DFT results

According to ωB97X-D3(BJ), the complex of WH4(O) with AlH2Cl formed when WH3(O)Cl and AlH3 exchange ligands in the gas phase (multiplicity: singlet) has an Al–Cl separation for the bond created by the reaction of 2.09 Å and a Mayer bond order of the new Al–Cl bond made by the reaction of 1.19.
At the ωB97X-D3(BJ) level, the reactant complex for gas-phase oxidative addition of SiHCl3 to RhCl(CO) to give RhH(SiCl3)Cl(CO) (S = 1) shows a scissile Si–H bond distance of 1.46 Å, a silicon-hydrogen bond order from Mayer analysis for the bond that the reaction breaks of 0.95, a Rh–Si separation for the bond created by the reaction of 3.19 Å, a Mayer bond order of the new Rh–Si bond made by the reaction of 0.04, a Rh–H separation for the bond created by the reaction of 3.75 Å and a Mayer bond order of the new Rh–H bond made by the reaction of 0.00.
According to PBEsol ΔSCF on HSE06 geometries, an O atom (bonded to 3 Al at 1.78 to 1.84 Å; 2.4 Å from the defect's centre; 5.3 Å into the amorphous Al2O3 from the other interface) at an O vacancy (charge 0; 5.1 Å into the amorphous Al2O3 from the interface) in a stack of amorphous Al2O3 on amorphous InGaZnO4 (remark: atoms' shifts narrowly missed their lab check; one small model of the interface) has a ΔBE (O 1s, same atom, with defect minus without) of 0.01 eV, an initial-state O 1s binding energy shift relative to the same atom in the defect-free structure of 0.39 eV and a screening part of the defect-induced O 1s core-level shift (same atom, with vs. without the defect) of -0.38 eV.
According to r2SCAN+rVV10 with HSE06 band edges, a substitutional Re impurity at the Bi site in rhombohedral Bi2Te3 (space group R-3m) (remark: this method missed its lab check) has a highest thermodynamically stable charge state of 1 e and a lower limit of the stable charge states of 0.00 e.